We ran DFT (PBEsol) on YAlO₃ in R3̄c, rhombohedral ([0001]–[11̄00] shear strain: +1.12%) and found that its energy relative to the unstrained cell is 0.471 meV/atom and its shear stress is 1.311 GPa.
We ran GFN1-xTB (tight binding) on SnGe₃ in P3m1, trigonal (under uniaxial strain of +1.2% in the [0001] direction) and found that its energy relative to the unstrained cell is 1.164 meV/atom and its uniaxial stress, positive in tension is 1.192 GPa.
When Hf₂N₂O in Cmc2₁, orthorhombic is calculated with DFT (PBEsol), the volume is 19.9 Å³ per atom.
We ran MACE-MPA-0 (machine-learned potential) on ScP in P6₃mc, hexagonal (keeping the InP lattice) and found that its shear modulus (Hill average) is 16.04 GPa, its Young's modulus (Hill average) is 44.24 GPa, its elastic constant C11 is 98.07 GPa, its elastic constant C12 is 56.52 GPa, its elastic constant C13 is 54.22 GPa and its elastic constant C33 is 57.23 GPa.